According to r2SCAN+rVV10, Ru8Ga (space group I4/mmm) has an electronic density of states near the Fermi level (within about 0.2 eV) of 0.766 states/eV per atom.
At the r2SCAN+rVV10+SOC level, C12H36Cl12O6S6Tc3 (space group P-1) shows a magnetization M of 0.12 μB per atom.
According to r2SCAN, BaBe2MgB2O6F2 (space group P-3, no. 147) has a volume of 10.0 Å³/atom.
At the MACE-MPA-0 (machine-learned potential) level, Al3PtCu4 (space group P2/m, no. 10) (remark: doubtful: it relaxed to a cell whose proportions differ from the given one's by over 8%) shows a volume of 13.5 Å³/atom.